RPBE//rev-vdW-DF2 predicts that the reaction Hf(CH3O)(MeCp)2(CH3)(g) + SiCl4(g) → HfSi(s) + 2 cyclo[C(CH2)CHCHCHCH](g) + CO(g) + CH4(g) + 4 HCl(g) (remark: this method missed its lab check, putting depositions too far uphill) has a ΔE_rxn (electronic) of 7.09 eV, a Gibbs free energy of reaction at 200 °C and 1 bar partial pressure of each gas of 2.36 eV, a Gibbs free energy of reaction at 300 °C and 1 bar partial pressure of each gas of 1.50 eV and a Gibbs free energy of reaction at 400 °C and 1 bar partial pressure of each gas of 0.65 eV.